Calculations on NaSrAs3O9 [P-1] with HSE06 hybrid DFT yield a B (HSE06) of 40 GPa, a HSE06 shear modulus G of 22 GPa and an elastic modulus E at the HSE06 level of 56 GPa. With r2SCAN+rVV10, we obtain for MgCdS2 [P-4m2] a rigidity modulus of 18 GPa and an elastic modulus (E) of 49 GPa. Calculations on ScCoNiSn [F4̄3m] with r2SCAN meta-GGA yield an average volume per atom of 15 A^3/atom. Calculations on MnFeGa [P63/mmc] with r2SCAN meta-GGA yield a total density of states (TDOS) at E_F of 0.218 per eV per atom. With r2SCAN meta-GGA, we obtain for Nb₆V₃Ni₃C₂ [Imm2] a rigidity modulus of 121 GPa and an elastic modulus (E) of 309 GPa. Calculations on Ag3PO4 [P-3m1] with r2SCAN meta-GGA yield a bulk modulus B of 80 GPa. With r2SCAN+rVV10, we obtain for KAg₂Te₂ [I4/mmm] a bulk modulus B of 29 GPa. With r2SCAN meta-GGA, we obtain for Bi₅Al₂O₁₂ [C2/m] an average volume per atom of 13 A^3/atom. Calculations on the (113) surface of CeCr2Si2C [P4/mmm] with r2SCAN meta-GGA yield a work function φ of 4.0 eV. Calculations on the (010) surface of Ti2Pd3 [Cmcm] with r2SCAN meta-GGA yield a work function φ of 4.4 eV. Calculations on AgBiS₂ [R3̄m] with r2SCAN meta-GGA yield a magnetic moment of 0.0 μB/atom. Calculations on the Sb₄As₂Se₃(101̄) surface [C2/m] with r2SCAN+rVV10 yield a γ_surf of 0.2 J/m^2.